Calculated properties

With HSE06 hybrid DFT, we obtain for the Lu(Hf)–Sn(Hf) center in monoclinic hafnium oxide (space group P2_1/c, monoclinic) (charge 0, spin 1/2, about C1 symmetry, nucleus: Sn with 6 O at 2.00 to 2.13 Å, part of the defect, 2.68 Å from the atom with the most spin) a net spin on the atom (in its Voronoi cell) of -0.007 electrons, a net s spin on the atom (in its PAW sphere) of -0.003 electrons, a net p spin on the atom (in its PAW sphere) of -0.006 electrons and a net d spin on the atom (in its PAW sphere) of -0.002 electrons.
Calculations on Mn on La's site in hexagonal La2O3 (space group P-3m1) (charge +1, spin 3/2, about Cs symmetry, nucleus: Mn with 4 O at 1.76 to 1.83 Å, part of the defect and with the most spin) with r2SCAN on HSE06 geometries (remark: this charge is never the stable one) yield a net spin on the atom (in its Voronoi cell) of 2.655 electrons.
Calculations on the Bi(Si)–Va(Si) center in silicon-I (charge +1, spin 1, about Cs symmetry, nucleus: Si with 4 Si at 2.36 Å, 5.92 Å from the atom with the most spin, mean of 2 alike) with HSE06 hybrid DFT (remark: the ground state is unsure) yield a net spin on the atom (in its Voronoi cell) of 0.016 electrons, a net s spin on the atom (in its PAW sphere) of 0.001 electrons and a net p spin on the atom (in its PAW sphere) of 0.007 electrons.
With HSE06 hybrid DFT, we obtain for Li on Al's site next to Sc on Al's site in wurtzite AlN (space group P63mc) (charge +1, spin 3/2, about Cs symmetry, nucleus: Sc with 4 N at 2.03 to 2.08 Å, part of the defect, 3.02 Å from the atom with the most spin) a net spin on the atom (in its Voronoi cell) of -0.001 electrons and a net p spin on the atom (in its PAW sphere) of 0.002 electrons.
With PBEsol on HSE06 geometries, we obtain for substitutional vanadium on the Si site in 3C-silicon carbide (space group F-43m, cubic) (3C polytype, charge -1, spin 1, about Td symmetry, nucleus: Si with 4 C at 1.85 to 1.90 Å, 3.09 Å from the atom with the most spin, mean of 12 alike) (remark: not a gapped ground state in this method) a net spin on the atom (in its Voronoi cell) of 0.012 electrons.
With PBEsol on HSE06 geometries, we obtain for C on Si's site next to Ti on Si's site in β-Si3N4 (space group P63/m) (charge -1, spin 1/2, about Cs symmetry, nucleus: Ti with 5 N at 1.93 to 2.42 Å, part of the defect and with the most spin) a net spin on the atom (in its Voronoi cell) of 0.705 electrons.
Calculations on Nb on Sn's site next to Zn on Sn's site in rutile SnO2 (space group P42/mnm) (charge 0, spin 1/2, about Cs symmetry, nucleus: Sn with 6 O at 2.01 to 2.08 Å, 4.7 Å from the atom with the most spin) with DD-PBE0 on HSE06 geometries yield a net spin on the atom (in its Voronoi cell) of 0.000 electrons.
With PBEsol on HSE06 geometries, we obtain for P on Si's site next to Zr on Si's site in α-quartz SiO2 (space group P3221) (charge 0, spin 1/2, about C1 symmetry, nucleus: P with 4 O at 1.58 to 1.73 Å, part of the defect and with the most spin) (remark: this charge is never the stable one) a net spin on the atom (in its Voronoi cell) of 0.524 electrons.
With DD-PBE0 on HSE06 geometries, we obtain for the B(Si)–O(N) center in disilicon dinitride oxide (space group Cmc2_1, orthorhombic) (charge +1, spin 1/2, about C1 symmetry, nucleus: Si with 1 O at 1.60 Å and 3 N at 1.69 to 1.82 Å, 1.82 Å from the atom with the most spin) a net spin on the atom (in its Voronoi cell) of -0.006 electrons.
Calculations on the B(Ge)–F(i) center in zinc-blende Si0.5Ge0.5 (space group F-43m, cubic) (an ordered alloy, charge -1, spin 1/2, about Cs symmetry, nucleus: Si with 4 Ge at 2.36 to 2.41 Å, 2.36 Å from the atom with the most spin, mean of 2 alike) with DD-PBE0 on HSE06 geometries (remark: this charge is never the stable one; probably depends on the cell's size) yield a net spin on the atom (in its Voronoi cell) of 0.044 electrons.
Calculations on the Ti(Ga)–Va(Ga) center in beta-gallium oxide (space group C2/m, monoclinic) (charge +1, spin 1/2, on the Ga site with 4 O at a mean 1.84 Å and the Ga site with 4 O at a mean 1.84 Å, about C2 symmetry, nucleus: Ti with 6 O at 1.86 to 2.05 Å, part of the defect, 3.67 Å from the atom with the most spin) with HSE06 hybrid DFT (remark: the ground state is unsure; may be spin-contaminated) yield a net spin on the atom (in its Voronoi cell) of 0.029 electrons, a net s spin on the atom (in its PAW sphere) of 0.002 electrons, a net p spin on the atom (in its PAW sphere) of 0.003 electrons and a net d spin on the atom (in its PAW sphere) of 0.027 electrons.
Calculations on C on As's site next to Ga on As's site in zinc-blende GaAs (space group F-43m) (charge 0, spin 1/2, about Cs symmetry, nucleus: Ga with 3 Ga at 2.38 to 2.52 Å, part of the defect and with the most spin) with HSE06 hybrid DFT (remark: probably depends on the cell's size) yield a net spin on the atom (in its Voronoi cell) of 0.243 electrons, a net s spin on the atom (in its PAW sphere) of -0.003 electrons, a net p spin on the atom (in its PAW sphere) of 0.209 electrons and a net d spin on the atom (in its PAW sphere) of 0.010 electrons.
Calculations on the Ga(Ge)–S(Ge) center in diamond-cubic germanium (space group Fd-3m, cubic) (at the measured lattice, charge 0, spin 1/2, about C3v symmetry, nucleus: Ge with 4 Ge at 2.45 to 2.46 Å, 3.94 Å from the atom with the most spin, mean of 6 alike) with PBEsol on HSE06 geometries (remark: the cell is far too small for this state; sensitive to the k-mesh) yield a net spin on the atom (in its Voronoi cell) of 0.014 electrons.
Calculations on N on P's site next to a vacancy of P in zinc-blende InP (space group F-43m) (charge 0, spin 1/2, about C1 symmetry, nucleus: In with 1 N at 2.23 Å and 3 P at 2.58 to 2.59 Å, 3.72 Å from the atom with the most spin) with HSE06 hybrid DFT (remark: this charge is never the stable one) yield a net spin on the atom (in its Voronoi cell) of 0.018 electrons, a net s spin on the atom (in its PAW sphere) of 0.007 electrons, a net p spin on the atom (in its PAW sphere) of 0.013 electrons and a net d spin on the atom (in its PAW sphere) of 0.002 electrons.
Calculations on the Si(Ga)–Va(P) center in cubic gallium phosphide (charge -1, spin 1/2, about C1 symmetry, nucleus: Ga with 4 P at 2.35 to 2.37 Å, 4.0 Å from the atom with the most spin) with r2SCAN on HSE06 geometries (remark: a lower, rearranged state exists) yield a net spin on the atom (in its Voronoi cell) of 0.023 electrons.
Calculations on Mn on Ga's site next to a vacancy of N in wurtzite GaN (space group P63mc) (charge -1, spin 2, about C1 symmetry, nucleus: Mn with 3 N at 2.10 to 2.14 Å, part of the defect and with the most spin) with r2SCAN on HSE06 geometries (remark: may be spin-contaminated) yield a net spin on the atom (in its Voronoi cell) of 4.123 electrons.
With HSE06 hybrid DFT, we obtain for F on O's site next to Y on Hf's site in HfSiO4 (space group I41/amd) (charge -1, spin 1/2, about Cs symmetry, nucleus: Si with 4 O at 1.64 to 1.68 Å, 2.89 Å from the atom with the most spin) (remark: this charge is never the stable one) a net spin on the atom (in its Voronoi cell) of 0.116 electrons, a net s spin on the atom (in its PAW sphere) of 0.003 electrons, a net p spin on the atom (in its PAW sphere) of 0.016 electrons and a net d spin on the atom (in its PAW sphere) of 0.015 electrons.
Calculations on the La(Al)–Zr(Al) center in α-alumina (charge -1, spin 1, about C1 symmetry, nucleus: Zr with 6 O at 2.08 to 2.24 Å, part of the defect and with the most spin) with DD-PBE0 on HSE06 geometries yield a net spin on the atom (in its Voronoi cell) of 1.127 electrons.
Calculations on Mo(Zr) in monoclinic zirconia (charge -1, spin 3/2, about C1 symmetry, nucleus: Mo with 6 O at 2.03 to 2.25 Å, part of the defect and with the most spin) with HSE06 hybrid DFT yield a net spin on the atom (in its Voronoi cell) of 2.439 electrons, a net s spin on the atom (in its PAW sphere) of 0.009 electrons, a net p spin on the atom (in its PAW sphere) of -0.003 electrons, a net d spin on the atom (in its PAW sphere) of 2.165 electrons and a net f spin on the atom (in its PAW sphere) of 0.002 electrons.
Calculations on Au(C) in diamond (carbon) (charge -1, spin 1, about C3v symmetry, nucleus: Au with 6 C at 1.89 to 2.54 Å, part of the defect and with the most spin) with HSE06 hybrid DFT yield a net spin on the atom (in its Voronoi cell) of 0.481 electrons, a net s spin on the atom (in its PAW sphere) of -0.008 electrons, a net p spin on the atom (in its PAW sphere) of 0.283 electrons and a net d spin on the atom (in its PAW sphere) of 0.288 electrons.
With PBEsol on HSE06 geometries, we obtain for the Al(Hf)–Ti(Hf) center in ordered Hf0.5Zr0.5O2 (space group Pc, monoclinic) (polar orthorhombic phase, Hf and Zr in alternate (001) planes, charge 0, spin 1/2, about C1 symmetry, nucleus: Hf with 7 O at 2.05 to 2.30 Å, 3.61 Å from the atom with the most spin) (remark: a lower, rearranged state exists) a net spin on the atom (in its Voronoi cell) of 0.002 electrons.